Within DFT-HSE06, Cr4MnMgSe8 (F-43m, No. 216) is found to have an electron band mass of 0.51 m0.
ScInSe2 (P63/mmc) (on the lattice of ScInS2) was studied in DFT-HSE06 (remark: without LO-TO splitting), where its highest Γ-point phonon frequency equals 332 1/cm.